First-principles data

Cs3Np2OCl10 (C2/m, monoclinic) was studied in r2SCAN+U, where its O 2p orbital occupancy per atom equals 4.4, its DOS-weighted average of E − E_VBM over occupied O 2p states equals -3.21 eV, its Cl 3p orbital occupancy per atom equals 5.4 and its DOS-weighted average of E − E_VBM over occupied Cl 3p states equals -1.49 eV. LiCa2Si3 (Pnnm, orthorhombic) was studied in r2SCAN, where its perceptual lightness L* equals 69, its CIELAB a* (+ red, − green) equals 1, its CIE b* equals -1 and its chroma (C*_ab) equals 1. LaAg3Zn2 (Cmcm, orthorhombic) was studied in r2SCAN, where its maximum ρλ over the transport axes equals 26.5 ×10⁻¹⁶ Ω m². Y2Ir2Ag (Immm, orthorhombic) was studied in r2SCAN, where its bulk modulus K equals 123 GPa. Ba2LaGaSe5 (P-1, triclinic) was studied in r2SCAN+rVV10 shifted to the HSE06 gap, where its long-wavelength limit of the optical refractive index n_∞ equals 2.40, its clamped-ion dielectric permittivity ε(∞) equals 5.77, its n at 589 nm equals 2.55, its long-wavelength Δn equals 0.050, its birefringence (λ = 589 nm) equals 0.062 and its threshold energy for direct absorption of 1 per micrometer equals 3.20 eV. Ag2Se2O7 (P-1, triclinic) was studied in r2SCAN, where its m_e* equals 0.43 m₀. Within r2SCAN+rVV10, C24H40N2O12 (P-1, triclinic) is found to have a C 2p orbital occupancy per atom of 2.7, a DOS-weighted average of E − E_VBM over occupied C 2p states of -5.32 eV, a H 1s orbital occupancy per atom of 0.6, a DOS-weighted average of E − E_VBM over occupied H 1s states of -6.21 eV, an O 2p orbital occupancy per atom of 4.8 and a DOS-weighted average of E − E_VBM over occupied O 2p states of -4.12 eV. Within r2SCAN+U+rVV10, CaCo4(TeO3)4Cl2 (C2/c) is found to have an in-plane electron effective mass of 2.9 m₀, an n-type DOS effective mass of 3.2 m₀, a conduction-band effective DOS at 300 K of 1.4e+20 cm^-3, a separation between the lowest conduction band and the next one of the same spin of 0.00 eV, an E_CBM(opposite spin) − E_CBM of 0.06 eV and an effective hole mass of 7.2 m₀. Sc6PdAl5 (Cmmm, orthorhombic) was studied in r2SCAN, where its Drude plasma frequency equals 2.64 eV, its rms Fermi velocity ⟨v_F²⟩^(1/2) equals 2.90 ×10⁵ m/s, its electrical resistivity times electron MFP equals 22.7 ×10⁻¹⁶ Ω m², its minimum plasma frequency equals 2.03 eV, its ω_p,max equals 3.13 eV and its ρλ product along the best axis equals 16.1 ×10⁻¹⁶ Ω m². Within HSE06, FrK2PdF5 (P4/mbm, tetragonal) is found to have a calculated energy band gap of 4.61 eV. Within r2SCAN+rVV10, C5H11Cl2O3V (P-1) is found to have an effective mass of holes in a direction inclined at 18° to [11−1] of 12 m₀, an effective mass of holes in a direction inclined at 4° to [1−11] of 15 m₀ and an effective mass of holes in a direction inclined at 16° to [011] of 39 m₀. Within r2SCAN, Cr5Ir (P4/mmm) is found to have a Re ε_r at 633 nm wavelength of 14 and an imaginary part of the dielectric constant at a wavelength of 633 nm of 31. Within r2SCAN, La8Mg (I4/mmm) is found to have a reflectivity at 450 nm of 71 %, a reflectivity at 550 nm of 74 %, a reflectivity at 633 nm of 73 % and a reflectivity at 650 nm of 73 %. ZnSiAsP (I212121, orthorhombic) was studied in r2SCAN, where its modulus of rigidity (G) equals 53.8 GPa, its Young's modulus (Y) equals 133 GPa, its Poisson's ratio equals 0.24, its crystallographic density D_x equals 4.11 g/cm^3, its B equals 84.8 GPa and its elastic anisotropy index Aᵁ equals 0.49. Within r2SCAN, Hf2TiPd9 (P4/mmm, tetragonal) is found to have an average partial charge on hafnium by Bader partitioning of 1.85 e, an average partial charge on titanium by Bader partitioning of 1.56 e and an average partial charge on palladium by Bader partitioning of -0.58 e. CaLa2Mg (Immm) was studied in r2SCAN, where its width of the energy range where the principal components of Re ε differ in sign equals 0.00 eV and its average interband dielectric loss factor ε″ over the 800–2500 nm band equals 44.